Simulation summary

Crystal	Symmetry	System	Functional	Result
monoclinic Ge1 Nb1 Si5 W2	Cm	-	GGA-PBE	density of electronic states g(E) within roughly 0.2 eV on either side of the Fermi level 0.266 states/eV per atom
tetragonal Cu1 O1 Te1 V1	P4/nmm	-	MS2	density of electronic states g(E) within roughly 0.2 eV on either side of the Fermi level 0.270 states/eV per atom; degree of spin polarisation around EF 68.39 %; maximum local spin moment 1.972 Bohr magnetons
tetragonal Cu1 Fe1 Li2 O4	I-4m2	-1.5% [001] uniaxial strain	GGA-PBEsol	density of electronic states g(E) within roughly 0.2 eV on either side of the Fermi level 0.548 states/eV per atom; degree of spin polarisation around EF -21.96 %; maximum local spin moment 2.801 Bohr magnetons; strain energy Es 0.647 meV per atom; uniaxial stress (tension positive) -1.601 GPa
rhombohedral Li1 Mo1 N2	R3m	(10-10)-plane biaxial strain: -1%	GGA-PBE	density of electronic states g(E) within roughly 0.2 eV on either side of the Fermi level 0.625 states/eV per atom; mean Fermi speed 3.003 10⁵ m/s; strain energy Es 2.056 meV per atom; average in-plane normal stress (+ tensile, − compressive) -3.367 GPa
Ti	Im-3m	-	AM05+SOC	density of electronic states g(E) within roughly 0.2 eV on either side of the Fermi level 2.172 states/eV per atom; mean Fermi speed 3.101 10⁵ m/s
Sr2TiRuO6	I4/m	-	PBE+rVV10L	density of electronic states g(E) within roughly 0.2 eV on either side of the Fermi level 0.574 states/eV per atom
tetragonal Cu1 La1 O1 Sb1	P4/nmm	-	DFT-LDA	density of electronic states g(E) within roughly 0.2 eV on either side of the Fermi level 0.325 states/eV per atom
TaCd3	Pm-3m	+1% biaxial strain in the (001) plane	SCAN	density of electronic states g(E) within roughly 0.2 eV on either side of the Fermi level 0.347 states/eV per atom; mean Fermi speed 5.603 10⁵ m/s